compound  symmetry  case  functional  remark  result
wurtzite AlN  P63mc  Mg on Al's site next to O on N's site, charge 0  DFT (r2SCAN)  such values missed their lab check, which had only other elements  initial-state Al 2p BE shift vs. the perfect crystal (avg. of 3 atoms, 2.4 Å from defect center) 0.60 eV; initial-state shift in Al 2p core-electron binding energy (ΔCEBE) from its perfect-crystal value, for a single atom 3.3 Å from the defect center -0.17 eV; initial-state Al 2p BE shift vs. the perfect crystal (avg. of 2 atoms, 4.0 Å from defect center) -0.23 eV
corundum (Al2O3)  -  (Mg_Al + H_i) complex, in the q = 0 charge state  DFT (r2SCAN)  such values missed their lab check, which had only other elements  Al 2p binding energy shift from the defect-free crystal in the initial-state approximation, for one atom 2.5 Å from the defect centre (lower value of 2 site types at this distance) -0.02 eV; Al 2p BE shift vs. defect-free bulk in the initial-state approximation (single atom 2.5 Å from the defect centre, higher-valued of 2 environments at this distance) 0.14 eV; initial-state shift in Al 2p core-electron binding energy (ΔCEBE) from its perfect-crystal value, for a single atom 2.7 Å from the defect center -0.06 eV; initial-state shift in Al 2p core-electron binding energy (ΔCEBE) from its perfect-crystal value, for a single atom 2.9 Å from the defect center 0.14 eV; initial-state shift in Al 2p core-electron binding energy (ΔCEBE) from its perfect-crystal value, for a single atom 3.6 Å from the defect center -0.09 eV; initial-state shift in Al 2p core-electron binding energy (ΔCEBE) from its perfect-crystal value, for a single atom 4.3 Å from the defect center -0.19 eV